delafossite CuInO2, F replacing O (FO), on 1 of 14 sublattice sites by PBE (remark: doubtful: it includes the strain energy of another functional's geometry) => substitution energy -0.30 eV
Ge4TeSe3 (R3m), Bi substituting for Te, 1 in 4 by WC (remark: doubtful: it includes the strain energy of another functional's geometry) => substitution energy 1.07 eV
Cu3InO2 (R-3m, No. 166), Cl replacing O (ClO), on 1 of 8 sublattice sites by revPBE (remark: doubtful: it includes the strain energy of another functional's geometry) => substitution energy 0.87 eV
Mn2Co4TlGa (R-3m), Li substituting for Mn, 1 in 8 by PBE => substitution energy 0.57 eV
Al2AsP (R3m, No. 160), Cd replacing Al (CdAl) (next to 4 As), on 1 of 16 sublattice sites by PBEsol+D3 (remark: doubtful: it includes the strain energy of another functional's geometry) => substitution energy 1.50 eV
Ti2NbCAs2 (P3m1), Bi substituting for Ti (6-fold site), 1 in 8 by PBE (remark: doubtful: it includes the strain energy of another functional's geometry) => substitution energy 3.52 eV
NbO5Ta (P21/m, No. 11), N replacing O (NO) (next to 1 Nb and 1 Ta), on 1 of 20 sublattice sites by SevenNet-l3i5 (machine-learned potential) => substitution energy 4.37 eV
fluorite-type NbH2 (Fm-3m), C substituting for H, 1 in 16 by SevenNet-0 (machine-learned potential) => substitution energy 0.98 eV
pentlandite Co9S8, Ga replacing Co (GaCo) (6-fold site), on 1 of 18 sublattice sites by PBEsol => substitution energy 2.01 eV
rhombohedral AlLaO3 (R-3c, No. 167), Ge replacing Al (GeAl), on 1 of 8 sublattice sites by PBE (remark: doubtful: it includes the strain energy of another functional's geometry) => substitution energy 6.85 eV
Cd2HgS5Zn2 (Cm, No. 8), Se replacing S (SeS) (site 2 of 5), on 1 of 15 sublattice sites by PET-OMat-S (machine-learned potential) => substitution energy 0.03 eV
TaWO4 (P-6m2), Nb substituting for Ta, 1 in 4 by optB88-vdW (remark: doubtful: it includes the strain energy of another functional's geometry) => substitution energy 0.10 eV
CSi7 (Pmm2), In substituting for C, 1 in 4 by PBE (remark: doubtful: it includes the strain energy of another functional's geometry) => substitution energy 0.21 eV
α-Pt2Si, Zn replacing Si (ZnSi), on 1 of 8 sublattice sites by MACE-MPA-0 (machine-learned potential) (remark: doubtful) => substitution energy 1.07 eV
B27-BTi, N replacing B (NB), on 1 of 16 sublattice sites by PBE => substitution energy 0.31 eV
Mg4O5Zn (C2/m, No. 12), Cl replacing O (ClO) (next to 5 Mg and 1 Zn), on 1 of 15 sublattice sites by SevenNet-l3i5+D3(BJ) (machine-learned potential) => substitution energy 4.90 eV
α-N4Si3 (P31c, No. 159), vanadium replacing Si (site 1 of 2), on 1 of 12 sublattice sites by PBE => substitution energy 1.72 eV
AgBr2Cs (P21/m, No. 11), S replacing Br (SBr) (4-fold site), on 1 of 16 sublattice sites by PBEsol => substitution energy 1.52 eV
Ge3Sn3N8 (C2), Sb substituting for Ge (site 1 of 2), 1 in 6 by r2SCAN (remark: doubtful: it includes the strain energy of another functional's geometry) => substitution energy 2.55 eV
As4BiGa5 (Cm, No. 8), Se replacing As (SeAs) (site 2 of 2), on 1 of 12 sublattice sites by r2SCAN (remark: doubtful: it includes the strain energy of another functional's geometry) => substitution energy 0.42 eV
CoHf4Ir3Sb4 (P-43m, No. 215), Te replacing Sb (TeSb), on 1 of 8 sublattice sites by r2SCAN => substitution energy 1.43 eV
C2PbSi (P3m1, No. 156), Al replacing Si (AlSi) (site 3 of 3), on 1 of 12 sublattice sites by r2SCAN+D3(BJ) (remark: doubtful: it includes the strain energy of another functional's geometry) => substitution energy -0.16 eV
NbSSe (P-6m2), Ta substituting for Nb (next to 6 S), 1 in 8 by r2SCAN (remark: doubtful: it includes the strain energy of another functional's geometry) => substitution energy -0.13 eV
orthorhombic PtSi (Pnma), Ga substituting for Si, 1 in 16 by PBEsol => substitution energy -0.24 eV